With r2SCAN meta-GGA, we obtain for an O atom (bonded to 3 In and 1 Zn; 3.18 Å from the defect) at interstitial H (charge -1; as a hydroxyl; nearest metals In at 2.6 Å, In at 2.7 Å, In at 2.7 Å, In at 3.0 Å and In at 3.1 Å) in amorphous oxide with a metal composition of In:Ga:Zn = 4:1:1 (remark: not checked against measurements; a learned potential made the glass; it may ionize in a larger cell; metals trap two of the electrons, and in HSE06 such forms are almost never as stable as charge +1; without the cell's charged background, about 0.2 eV higher per unit of positive charge; with the core hole its sign may differ) an initial-state O 1s binding-energy shift (relative to its element's mean in the defect-free film) of 0.10 eV and an initial-state O 1s binding-energy shift (relative to the same atom without the defect) of -0.47 eV.

With r2SCAN meta-GGA, we obtain for an O atom (bonded to 1 In and 3 Ga; 3.44 Å from the defect) at an O vacancy (charge 0; the missing O was bonded to 1 In and 2 Ga; nearest metals Ga at 1.6 Å, In at 1.7 Å, Ga at 1.9 Å, Ga at 3.0 Å and Ga at 3.4 Å) in amorphous InGaO_x (In/Ga = 1/2) (remark: not checked against measurements; a learned potential made the glass; with the core hole its sign may differ) an initial-state O 1s binding-energy shift (relative to its element's mean in the defect-free film) of -0.21 eV and an initial-state O 1s binding-energy shift (relative to the same atom without the defect) of -0.12 eV.

With r2SCAN meta-GGA, we obtain for an O atom (bonded to 1 In and 2 Ga; 2.67 Å from the defect) at an O vacancy holding one H (charge -1; as H on metal; the missing O was bonded to 3 Ga; nearest metals Ga at 1.6 Å, Ga at 1.7 Å, Ga at 2.1 Å, Ga at 3.4 Å and Ga at 3.5 Å) in amorphous oxide with a metal composition of In:Ga:Zn = 1:4:1 (remark: not checked against measurements; a learned potential made the glass; metals trap two of the electrons, and in HSE06 such forms are almost never as stable as charge +1; without the cell's charged background, about 0.2 eV higher per unit of positive charge; with the core hole its sign may differ) an initial-state O 1s binding-energy shift (relative to its element's mean in the defect-free film) of -0.08 eV and an initial-state O 1s binding-energy shift (relative to the same atom without the defect) of 0.01 eV.

Calculations on an O atom (bonded to 2 In and 1 Ga; to 3 In and 1 Ga without the defect; 1.65 Å from the defect) at interstitial H (charge -1; as a hydroxyl; nearest metals Ga at 2.4 Å, Zn at 2.4 Å, In at 2.5 Å, In at 2.8 Å and Ga at 3.3 Å) in a-InGaZnO₄ cooled at a rate of 3 × 10¹² K/s with r2SCAN meta-GGA (remark: not checked against measurements; a learned potential made the glass; it may ionize in a larger cell; metals trap two of the electrons, and in HSE06 such forms are almost never as stable as charge +1; includes a lasting rearrangement of the glass; without the cell's charged background, about 0.2 eV higher per unit of positive charge; with the core hole its sign may differ) yield an initial-state O 1s binding-energy shift (relative to its element's mean in the defect-free film) of -0.19 eV and an initial-state O 1s binding-energy shift (relative to the same atom without the defect) of -0.67 eV.

Calculations on an O atom (bonded to 2 In, 1 Ga and 1 Zn; 2.98 Å from the defect) at interstitial H (charge -1; as H on metal; nearest metals Ga at 1.7 Å, In at 2.2 Å, Ga at 2.8 Å, Zn at 2.9 Å and In at 3.0 Å) in amorphous oxide with a metal composition of In:Ga:Zn = 2:3:1 with r2SCAN meta-GGA (remark: not checked against measurements; a learned potential made the glass; usually not the lowest form at this charge; includes a lasting rearrangement of the glass; without the cell's charged background, about 0.2 eV higher per unit of positive charge; with the core hole its sign may differ) yield an initial-state O 1s binding-energy shift (relative to its element's mean in the defect-free film) of -0.06 eV and an initial-state O 1s binding-energy shift (relative to the same atom without the defect) of 0.04 eV.

With r2SCAN meta-GGA, we obtain for an O atom (bonded to 1 Ga and 3 Zn; 3.16 Å from the defect) at an O vacancy holding one H (charge -1; as H on metal; the missing O was bonded to 1 Ga and 3 Zn; nearest metals Ga at 1.6 Å, Zn at 1.7 Å, Zn at 2.1 Å, Zn at 2.2 Å and Zn at 3.0 Å) in amorphous GaZnO_x (Ga/Zn = 1/5) (remark: not checked against measurements; a learned potential made the glass; it may ionize in a larger cell; metals trap two of the electrons, and in HSE06 such forms are almost never as stable as charge +1; without the cell's charged background, about 0.2 eV higher per unit of positive charge; with the core hole its sign may differ) an initial-state O 1s binding-energy shift (relative to its element's mean in the defect-free film) of 0.07 eV and an initial-state O 1s binding-energy shift (relative to the same atom without the defect) of -0.39 eV.

Calculations on an O atom (bonded to 1 In and 3 Zn; 3.07 Å from the defect) at an O vacancy holding two H (charge +2; as one H on metal and a hydroxyl; the missing O was bonded to 2 In and 2 Zn; nearest metals In at 2.1 Å, Zn at 2.1 Å, Zn at 2.4 Å, In at 2.8 Å and Zn at 3.0 Å) in amorphous InZnO_x (In/Zn = 1/2) with r2SCAN meta-GGA (remark: not checked against measurements; a learned potential made the glass; without the cell's charged background, about 0.2 eV higher per unit of positive charge; with the core hole its sign may differ) yield an initial-state O 1s binding-energy shift (relative to its element's mean in the defect-free film) of -0.17 eV and an initial-state O 1s binding-energy shift (relative to the same atom without the defect) of 0.18 eV.

Calculations on an O atom (of a hydroxyl; neighbours Ga at 1.96 Å (which has 5 O), Ga at 2.20 Å (6 O), In at 2.34 Å (4 O); H at 0.970 Å; 0.97 Å from the defect) at interstitial H (charge -1; as a hydroxyl; nearest metals Ga at 2.3 Å, Ga at 2.7 Å, Ga at 2.7 Å, Ga at 2.7 Å and In at 2.8 Å) in amorphous In-Ga oxide (In:Ga = 1:5) with r2SCAN meta-GGA (remark: not checked against measurements; a learned potential made the glass; metals trap two of the electrons, and in HSE06 such forms are almost never as stable as charge +1; includes a lasting rearrangement of the glass; without the cell's charged background, about 0.2 eV higher per unit of positive charge; with the core hole its sign may differ) yield an initial-state O 1s binding-energy shift (relative to its element's mean in the defect-free film) of 0.63 eV and an initial-state O 1s binding-energy shift (relative to the same atom without the defect) of 0.63 eV.